Calculated properties

compound & space group & method & result \\
\hline
Gd2O3 & R-3c & DFT-r2SCAN & largest spin moment within a sphere 6.85 μB; best other order less best altermagnet -2.1 meV per magnetic atom \\
HfZr2Ni2Pd2As4 & #6 & DFT-r2SCAN & states at Fermi level with spin-orbit coupling 0.12 per eV per atom \\